Formula; Space group; Case; Functional; Result
Hf2Zn; I4/mmm; -; r2SCAN meta-GGA; "shear modulus 65 GPa; Young's modulus E 166 GPa"
orthorhombic TaNi2Te2; Pnma; scheme: MBD-FI, parts: layers; HSE06+MBD-FI (on r²SCAN+rVV10's structures); HSE06+MBD-FI exfoliation energy 23.41 meV Å⁻²
rhombohedral Sr3Pt2; R-3; (11-20) face, slab: large; r2SCAN meta-GGA; energy of adsorption of CO (r²SCAN meta-GGA) -1.727 eV
phi-Mn3Al10; -; -; r2SCAN meta-GGA; "highest magnetic moment on any atom 2.35 μ_B; μ_0M_s 0.00 T; Fermi-level spin polarization magnitude 0.00 %; energy gain of the FM state over the most stable alternative spin configuration -35 meV per magnetic atom"